{"formula": "splitting of SiH₂SiH₂* into 2 SiH₂* on the silicon-terminated (210) plane of TiSi (b the shortest axis, a the longest)", "xc": "rev-vdW-DF2", "remark": "this method missed its lab check; the saddle has no imaginary mode on a rigid slab", "activation barrier from the adsorbed reactant [eV]": 0.79}
{"formula": "diamond cubic Si", "sg": "Fd3̄m", "case": "lattice vacancy, charge -1, spin 1/2, about C2v symmetry, nucleus: Si with 4 Si at 2.35 to 2.36 Å, 3.99 Å from the atom with the most spin, mean of 4 alike", "xc": "r2SCAN on HSE06 geometries", "remark": "not the lowest state that a search found; the ground state is unsure", "net spin on the atom (in its Voronoi cell) [electrons]": 0.017}
{"formula": "Mn-doped tetragonal (P42/nmc) HfO₂ with Mn on 3.12% of cation sites and compensating vacancies on 1.56% of O sites", "case": "σ = 0, single SQS configuration, Hf₃₁MnO₆₃", "xc": "r²SCAN", "remark": "not checked against measurements; the tetragonal cell has distorted in this method", "shortest edge of the pseudocubic cell [Å]": 5.069, "middle edge of the pseudocubic cell [Å]": 5.081, "longest edge of the pseudocubic cell [Å]": 5.208}
{"formula": "clean (101̄0) surface of GaN", "case": "reaction H2O(g) → OH* + H* (dissociative adsorption; OH goes to the Ga atom and H to the N atom) at two bonded surface atoms (bare Ga and bare N), 1.32 nm² supercell", "xc": "HSE06-D3(BJ)//r2SCAN+rVV10", "remark": "not checked against measurements", "reaction energy (from the separated reactants to the product) [eV]": -2.48}
{"formula": "gaseous SrCl2⁻", "case": "doublet, anion of: strontium dichloride", "xc": "ωB97X-D3(BJ)", "zero-point energy [eV]": 0.036}
{"formula": "a-InGaZnO (In:Ga:Zn = 3:1:1)", "case": "O atom (of those within 4 Å) whose 1s level changes most at interstitial H (charge -1)", "xc": "HSE06 ΔSCF on r2SCAN geometries", "remark": "not checked against measurements; a learned potential made the glass; most sites include a lasting rearrangement of the glass; most sites probably have a lower form", "scatter (1σ) of the core-level O 1s binding-energy shift (over 16 sites) [eV]": 0.42}
{"formula": "4H-SiC", "case": "palladium-for-silicon substitution, charge-state-specific ground-state geometry", "xc": "HSE06", "remark": "not checked against measurements", "relaxation volume (charge +1, Fermi level at the valence band top) [Å³]": 5.4, "relaxation volume (charge +1, Fermi level at the conduction band bottom) [Å³]": 5.8, "slope of the formation energy with tensile biaxial strain in the (001) plane (charge +1, Fermi level at the valence band top) [meV/%]": -101, "slope of the formation energy with tensile strain under uniaxial stress along [100] (charge +1, Fermi level at the valence band top) [meV/%]": -40}
{"formula": "Sc₂O₃ with an amorphous structure", "case": "reaction Sc-O + H2O → Sc-OH + H-O of one molecule with one Sc-O bond, for a single typical 2.14 Å bond, target Sc 6-fold coordinated by O, leaving O 4-fold by Sc at 97°, 98° and 118° to the bond", "xc": "rev-vdW-DF2 on r2SCAN+rVV10 geometries", "remark": "not checked against measurements; a learned potential made the glass; other bonds change too; the search is unsure in glasses with a metal", "energy of the molecule beside the bond before it reacts (relative to the free gas and the empty glass) [eV]": 1.57}
{"formula": "gaseous SeCl(NEtMe)", "case": "name: chloro(ethylmethylamido)selenium", "xc": "ωB97M-V//ωB97X-D3(BJ)", "remark": "not checked against measurements; the ion is at best metastable", "adiabatic ionization energy [eV]": 8.04}
{"formula": "BN", "sg": "F-43m", "case": "C on B's site next to a vacancy of B, in its lowest form at each charge", "xc": "r²SCAN", "remark": "not checked against measurements", "transition level above valence band (-1/-2) [eV]": 2.45, "pressure coefficient of the transition level's height above the valence band (-1/-2) [meV/GPa]": 7, "pressure coefficient of the transition level's depth below the conduction band (-1/-2) [meV/GPa]": -3}
{"formula": "Mo at the symmetric Σ9 (221)[11̄0] tilt GB in Cu (fcc)", "case": "substitutional at Cu site, 2.61 solute atoms/nm²", "xc": "PBEsol", "remark": "the functionals differ on the solute's moment", "magnetic moment of the Mo solute [μB]": 0.00}
{"formula": "bare Ru(0001) versus 4H-SiC(0001), with one OH on each top Si atom", "case": "initial uptake of tricarbonyl(trimethylenemethane)ruthenium with no inhibitor, precursor gas at 10 Pa", "xc": "transition-state theory on r2SCAN+rVV10 (no better than guessing on published processes)", "remark": "this method missed its lab check on sticking probabilities; first steps on ideal surfaces, not a film's selectivity; this approach missed its lab check on selectivity; uptake on Ru(0001) may be too high; uptake on hydroxylated SiC may be too high", "log10 of the uptake rate on Ru(0001) over that on hydroxylated SiC (150 °C)": 21.2, "log10 of the uptake rate on Ru(0001) over that on hydroxylated SiC (250 °C)": 17.8, "log10 of the uptake rate on Ru(0001) over that on hydroxylated SiC (350 °C)": 15.6}
{"formula": "gas-phase reaction Fe(dmbd)(CO)3 → Fe(dmbd)(CO)2 + CO", "case": "dmbd: 2,3-dimethylbutadiene", "xc": "a collision-limit estimate on ωB97M-V//PBE0-D3(BJ)", "remark": "not checked against measurements; unsure, as CCSD(T) disagrees; a ground state's spin is unsure", "log10 of an upper bound on the high-pressure rate constant in s⁻¹ (200 °C)": 2.0, "log10 of an upper bound on the high-pressure rate constant in s⁻¹ (300 °C)": 5.1, "log10 of an upper bound on the high-pressure rate constant in s⁻¹ (400 °C)": 7.2}
{"formula": "a-InGaZnO (In:Ga:Zn = 1:3:6)", "case": "O atom (neighbours Ga at 1.82 Å (which has 4 O), Ga at 1.87 Å (4 O), Zn at 2.01 Å (4 O); 2.41 Å from the defect) at interstitial H (charge -1; as H on metal; nearest metals Ga at 1.7 Å, Zn at 1.8 Å, Ga at 2.2 Å, Ga at 2.6 Å and In at 3.5 Å)", "xc": "r²SCAN", "remark": "such values missed their lab check; a learned potential made the glass; usually not the lowest form at this charge", "quadrupole coupling C_Q of ¹⁷O [MHz]": 5.16, "field-gradient asymmetry η": 0.17}
{"formula": "glassy InGaZnO₄", "case": "In atom (with a share of the trapped electrons; neighbours O at 2.06, 2.31, 2.31 and 2.38 Å; nearest metal Zn at 2.86 Å; 1.63 Å from the defect) at an O vacancy (charge 0; the missing O was bonded to 3 In and 1 Zn; nearest metals Zn at 1.6 Å, In at 1.6 Å, In at 2.3 Å, In at 2.5 Å and Ga at 3.6 Å)", "xc": "r²SCAN", "remark": "a learned potential made the glass", "gain of s electrons in the atom's sphere (relative to the same atom without the defect)": 0.12}
{"formula": "non-crystalline SiO₂ with 4.1 surface OH groups per square nanometer", "case": "reaction O-H* + HfCp2Cl2 → O-Hf(C5H5)2Cl* + HCl (HfCp2Cl2 = dichlorobis(cyclopentadienyl)hafnium) at a full inhibitor layer of acetic acid (bound by AcOH + OH* → C2H3O2* + H2O; 3.4 per nm²), less one molecule per cell,, surface cell area 1.45 nm²", "xc": "r2SCAN+rVV10", "remark": "not checked against measurements; an unconfirmed saddle; one patch of a glass that a learned potential made; the slab has a lower form", "transition-state energy (relative to the separated reactants) [eV]": 0.10, "activation barrier (from the adsorbed state) [eV]": 1.05, "shift of the transition-state energy by the inhibitor (inhibited less uninhibited surface, each at its best site) [eV]": 0.55}
{"formula": "anatase TiO2 with 1 W for Ti and 2 N for O in 8 formula units", "case": "lowest arrangement found, stress-free, space group Cm, the ideal anatase cell's axes a ≤ b", "xc": "PBEsol on r2SCAN+rVV10 geometries", "remark": "not checked against measurements", "mean Born effective charge of Ti along a [e]": 6.59, "mean Born effective charge of Ti along b [e]": 6.44, "mean Born effective charge of Ti along c [e]": 5.72, "mean Born effective charge of W along a [e]": 6.29, "mean Born effective charge of W along b [e]": 6.57, "mean Born effective charge of W along c [e]": 6.01}
{"formula": "CuAu-I ordered InGaAs₂", "case": "indium monovacancy, ordered alloy, ground-state structure in each charge state", "xc": "r²SCAN", "remark": "not checked against measurements", "relaxation volume (charge -2, Fermi level at the valence band top) [Å³]": -26.5, "relaxation volume (charge -2, Fermi level at the conduction band bottom) [Å³]": -57.2, "slope of the formation energy with tensile biaxial strain in the (001) plane (charge -2, Fermi level at the valence band top) [meV/%]": 239, "slope of the formation energy with tensile strain under uniaxial stress along [100] of the tetragonal cell (charge -2, Fermi level at the valence band top, minimum over orientations) [meV/%]": 79, "slope of the formation energy with tensile strain under uniaxial stress along [100] of the tetragonal cell (charge -2, Fermi level at the valence band top, maximum over orientations) [meV/%]": 157}
{"formula": "the gas-phase dissociative ionization e⁻ + Cu(nacnac)(CO) → Cu(nacnac)⁺ + CO + 2 e⁻", "case": "nacnac: N,N'-dimethyl-2,4-pentanediiminato", "xc": "PBE0-D3(BJ)//ωB97X-D3(BJ)", "remark": "not checked against measurements", "thermochemical threshold energy at 0 K [eV]": 8.07}
{"formula": "amorphous oxide of In and Zn in the atomic ratio 2:1", "case": "O atom (bonded to 3 In and 1 Zn; 2.90 Å from the defect) at interstitial H (charge -1; as H on metal; nearest metals Zn at 1.7 Å, In at 2.0 Å, Zn at 2.7 Å, In at 2.8 Å and In at 3.2 Å)", "xc": "HSE06 on r2SCAN geometries", "remark": "such values missed their lab check; a learned potential made the glass; usually not the lowest form at this charge; the sign means little, as η is near 1", "quadrupole coupling C_Q of ¹⁷O [MHz]": -2.03}
{"formula": "alpha-Ti", "sg": "P6₃/mmc", "case": "interstitial nitrogen atom, lowest-energy structure on the migration pathway", "xc": "r²SCAN", "remark": "the same calculation in PBEsol missed its lab check", "relaxation volume [Å³]": 4.5}
{"formula": "gas-phase dissociative electron attachment e⁻ + Si(iBu)Cl3 → Si(iBu)Cl2⁻ + Cl", "xc": "ωB97M-V//ωB97X-D3(BJ)", "remark": "not checked against measurements", "thermochemical threshold energy at 0 K [eV]": 2.54}
{"formula": "interstitial N in the Ir(111) subsurface", "case": "1.7 N atoms/nm², lowest-energy site within 2.15 Å below the surface", "xc": "rev-vdW-DF2", "largest displacement of a host atom [Å]": 0.37, "strain energy of the host lattice [eV]": 1.80}
{"formula": "Y-doped tetragonal (P42/nmc) HfO₂ with Y on 6.25% of cation sites and compensating vacancies on 1.56% of O sites", "case": "on a (111) polar-phase template at -1% epitaxial strain, in its own energetically favored orientation, one Hf₃₀Y₂O₆₃ quasirandom configuration", "xc": "r2SCAN+rVV10", "remark": "this method missed its lab check; the tetragonal cell is distorted, and is tetragonal only on average", "mean static permittivity (at fixed strain)": 29.6, "static permittivity normal to the film (at fixed strain, with its fourfold axis at about 55° to the film's normal)": 28.7, "lowest principal static permittivity (at fixed strain)": 20.3, "middle principal static permittivity (at fixed strain)": 31.0, "highest principal static permittivity (at fixed strain)": 37.6}
{"formula": "[TeF₂(OH)₂] (solvent: water)", "case": "seesaw geometry, singlet state", "xc": "ωB97M-V/SMD//B3LYP-D4 with no outer waters", "intrinsic atomic orbital charge on Te [e]": 2.23, "mean intrinsic atomic orbital charge per F ligand [e]": -0.67, "mean intrinsic atomic orbital charge per hydroxide ligand [e]": -0.44, "intrinsic atomic orbital charge on the most positive H [e]": 0.419}
{"formula": "P_Si at the CoSi₂(111) (Si-terminated)/TaN(0001) (WC-type, N-terminated) coincidence interface", "case": "solute substitution for Si at a distance of 0.9 Å from the interface plane, one solute per 0.86 nm², 7:12 surface-cell coincidence, 10.9° rotation, strain on TaN -2.2% and -2.2%", "xc": "r²SCAN", "remark": "not checked against measurements; an idealized interface, with no sites tried inside the TaN; a lower structure may exist; the clean interface may be only metastable", "segregation energy from a substitutional site in bulk CoSi2 (negative if bound) [eV]": -0.07}
{"formula": "SiBrI(ads) → SiI(ads) + Br(ads) on Si-terminated TaSi₂(101̄2)", "xc": "RPBE//rev-vdW-DF2", "remark": "not checked against measurements", "reaction energy (each species adsorbed separately) [eV]": -0.76}
{"formula": "w-AlN", "case": "complex formed by a silicon-for-aluminum substitution and a nitrogen monovacancy, charge-state-specific ground-state geometry", "xc": "HSE06", "remark": "not checked against measurements", "transition level above the valence band top at a hydrostatic volume change of -1.5% (0/-1) [eV]": 4.788, "transition level above the valence band top at a hydrostatic volume change of +1.5% (0/-1) [eV]": 4.738, "transition level above the valence band top at -2% biaxial strain in the (001) plane (0/-1) [eV]": 5.128, "transition level above the valence band top at +2% biaxial strain in the (001) plane (0/-1) [eV]": 4.382, "transition level above the valence band top at -1% strain under uniaxial stress along [100] in the most favourable orientation (0/-1) [eV]": 4.808, "transition level above the valence band top at +1% strain under uniaxial stress along [100] in the most favourable orientation (0/-1) [eV]": 4.651}
{"formula": "reaction TaFCl₄(g) + e⁻ → TaCl₄(g) + F⁻(g)", "xc": "ωB97M-V//ωB97X-D3(BJ)", "remark": "not checked against measurements", "thermochemical threshold energy at 0 K [eV]": 1.94}
{"formula": "gas-phase ion-pair formation e⁻ + HfEt → Hf⁺ + C2H5⁻ + e⁻", "xc": "ωB97M-V//ωB97X-D3(BJ)", "remark": "not checked against measurements; spin-contaminated; an atom's spin-orbit lowering may be too small", "thermochemical threshold energy at 0 K [eV]": 9.41}
{"formula": "gas-phase ion-pair formation e⁻ + SnMe(OH)3 → Sn(OH)3⁻ + CH3⁺ + e⁻", "xc": "PBE0-D3(BJ)//ωB97X-D3(BJ)", "remark": "not checked against measurements", "thermochemical threshold energy at 0 K [eV]": 9.95}
{"formula": "bare Pt(111)", "case": "tricarbonyl(trimethylenemethane)ruthenium adsorbed on a full inhibitor layer of ethanol (bound by EtOH → C2H5O* + ½ H2; 4.2 per nm²), less one molecule per cell,, 1.67 nm² cell", "xc": "transition-state theory on rev-vdW-DF2//r2SCAN+rVV10", "remark": "not checked against measurements; with estimated vibrations", "log10 of the rate constant of molecular desorption in s⁻¹ (150 °C)": 12.2}